{"compound": "YPd4As2", "space_group": "P4_2/mnm", "system": "(211) slab", "method": "r2SCAN", "E_surf [J/m2]": 1.10}
{"compound": "DyFeO3 (dysprosium orthoferrite)", "space_group": "Pm-3m", "system": "(210) slab", "method": "r2SCAN+U", "remark": "perhaps lowered by a distortion", "E_surf [J/m2]": 0.36}
{"compound": "YAB (YAl3(BO3)4)", "space_group": "R32", "system": "(31-42) surface", "method": "r2SCAN", "E_surf [J/m2]": 1.43}
{"compound": "Hf2NiAl3", "space_group": "R-3m", "system": "(11-20) slab", "method": "r2SCAN", "E_surf [J/m2]": 2.06}
{"compound": "Fe13Sn2", "space_group": "P-1", "system": "(023) surface", "method": "r2SCAN", "E_surf [J/m2]": 1.90}
{"compound": "YbMgGe", "space_group": "Pnma", "system": "(001) slab", "method": "r2SCAN", "E_surf [J/m2]": 1.20}
{"compound": "NbIBr2Cl", "space_group": "Immm", "system": "(121) slab", "method": "r2SCAN+rVV10", "remark": "may be polar", "E_surf [J/m2]": 0.30}
{"compound": "cubic Laves phase GdNi2", "system": "(331) slab", "method": "r2SCAN", "E_surf [J/m2]": 1.54}
{"compound": "CaIrIn4", "space_group": "Pmma", "system": "(012) slab", "method": "r2SCAN", "E_surf [J/m2]": 0.90}
{"compound": "double perovskite lanthanum magnesium titanate", "system": "(010) slab", "method": "r2SCAN+rVV10", "E_surf [J/m2]": 1.49}
{"compound": "Pr2Ni", "space_group": "C2/m", "system": "(20-1) slab", "method": "r2SCAN", "E_surf [J/m2]": 0.63}
{"compound": "tetragonal thallium monoselenide", "space_group": "I4/mcm", "system": "(301) slab", "method": "r2SCAN", "E_surf [J/m2]": 0.25}
{"compound": "LuRu6P4", "space_group": "P-6m2", "system": "(20-21) slab", "method": "r2SCAN", "E_surf [J/m2]": 2.01}
{"compound": "WMo2O6", "space_group": "P2_1/c", "system": "(11-1) slab", "method": "r2SCAN", "E_surf [J/m2]": 1.78}
{"compound": "Sb2AsTe", "space_group": "R-3m", "system": "(10-14) slab", "method": "r2SCAN+rVV10", "E_surf [J/m2]": 0.36}
{"compound": "TlBa2FeO5", "space_group": "C2/c", "system": "(31-1) slab", "method": "r2SCAN+U", "E_surf [J/m2]": 0.90}
{"compound": "Zr6Co2N", "space_group": "P2_1/c", "system": "(10-2) slab, non-spin-polarized", "method": "r2SCAN", "E_surf [J/m2]": 1.92}
{"compound": "LiMgIn", "space_group": "P63/mmc", "system": "(10-11) surface", "method": "r2SCAN", "E_surf [J/m2]": 0.68}
{"compound": "gamma-CuBr", "space_group": "F-43m", "system": "(211) surface", "method": "r2SCAN", "E_surf [J/m2]": 0.12}
{"compound": "Si2BP", "space_group": "R3m", "system": "(11-23) slab", "method": "r2SCAN", "E_surf [J/m2]": 0.96}
{"compound": "BiZrO4", "space_group": "P-1", "system": "(01-1) slab", "method": "r2SCAN", "E_surf [J/m2]": 0.71}
{"compound": "K2InSb", "space_group": "Cmcm", "system": "(112) surface", "method": "r2SCAN", "remark": "perhaps lowered by a distortion", "E_surf [J/m2]": 0.10}
{"compound": "Zn3BeTe4", "space_group": "P-43m", "system": "(210) surface", "method": "r2SCAN+rVV10", "E_surf [J/m2]": 0.58}
{"compound": "V5P2N", "space_group": "Pbam", "system": "(201) slab", "method": "r2SCAN", "E_surf [J/m2]": 1.61}